Simulation summary

PBEsol run on (001) Ti5Nb2 surface (C2/c), 10.7 Å thin film (remark: doubtful: the cells may differ in a second way, such as a distortion that only some of them made, so their differences needn't come from the stated change) finished: electron work function = 3.70 eV
HSE06 run on Hf2ZnC (P63/mmc), (10-10) surface, 5.6 Å film finished: electron work function = 3.74 eV
PBEsol+D3(BJ) run on (0001) Cu3In surface (P63/mmc), 8.6 Å thin film finished: electron work function = 4.64 eV
HSE12 run on (100) TiAgIn surface (C2/m), 7.1 Å thin film (remark: doubtful) finished: electron work function = 4.14 eV
PBEsol run on (110) Mg5LaAg4 surface (P4/mmm), 9.3 Å thin film finished: electron work function = 3.75 eV
HSE06 run on Sc2TaNbGe2 (P-4m2), (001) surface, 22.1 Å film finished: electron work function = 2.53 eV
PBEsol run on (100) Pt2CuGa surface (I4/mmm), 7.9 Å thin film finished: electron work function = 5.02 eV
PBEsol run on (10-10) CaBi surface (P63/mmc), 4.2 Å thin film (remark: doubtful) finished: electron work function = 2.63 eV